Simulation summary

Q: What does PBEsol + non-self-consistent spin-orbit coupling on rescaled r2SCAN geometries give for an unsupported Ø 0.49 nm nanowire with [110] axial orientation, made of Al1 Ir1 (#221) (6 atoms per repeat, as Al3Ir3) (remark: functionals differ widely on its moments; its moments gain little, and may vanish with more k-points)?
A: The density of states at the Fermi level is 0.477 states/(eV atom).

Q: What does r2SCAN on rescaled PBEsol geometries give for an unsupported (110) film with a thickness of 0.8 nm, made of CoAl (cobalt aluminide) (#221) (4 atomic layers, with 8.9 Cl atoms/nm² adsorbed in an ordered layer on the top face)?
A: The DOS at EF per conductor atom is 0.753 states/(eV atom).

Q: What does r2SCAN on PBEsol geometries give for randomly distributed substitutional Si on Ti sites in TiSi2 (titanium disilicide) (#70) (6.2 per 100 lattice sites, or 19% of the Ti sites) (remark: many defects may have changed form on relaxing)?
A: The density of states at the Fermi level is 0.37 states/(eV atom).

Q: What does LDA on PBEsol geometries give for randomly distributed substitutional Si on Pd sites in Pd2Si (palladium silicide) (#189) (5.8 per 100 lattice sites, or 9% of the Pd sites) (remark: many defects may have changed form on relaxing; a cell changed shape, which a film might not allow)?
A: The density of states at the Fermi level is 0.26 states/(eV atom).

Q: What does RPBE on rescaled r2SCAN geometries give for an unsupported Ø 0.59 nm nanowire with [0001] axial orientation, made of MoP (molybdenum phosphide) (#187) (6 atoms per repeat, as Mo3P3)?
A: The density of states at the Fermi level is 0.154 states/(eV atom).

Q: What does PBEsol + non-self-consistent spin-orbit coupling on rescaled r2SCAN geometries give for an unsupported (100) film with a thickness of 2.98 nm, made of Ta (tantalum) (#229) (18 atomic layers)?
A: The density of states at the Fermi level is 1.09 states/(eV atom).

Q: What does RPBE on rescaled PBEsol geometries give for an unsupported (10-10) film with a thickness of 0.43 nm, made of Co (cobalt) (#194) (4 atomic layers, both faces Co-terminated and cut 0.71 Å above the next layer)?
A: The density of states at the Fermi level is 1.20 states/(eV atom).

Q: What does PBEsol on rescaled r2SCAN geometries give for an unsupported (100) film with a thickness of 0.38 nm, made of Rh (rhodium metal) (#225) (2 atomic layers) (remark: functionals differ widely on its moments)?
A: The density of states at the Fermi level is 2.11 states/(eV atom).